Ra2ScNbO6 (No. 38) by DFT (r2SCAN) → V/N 14.8 Å3/atom
Ca3AgOsO6 (R-3c) by DFT (r2SCAN) → V/N 12.9 Å3/atom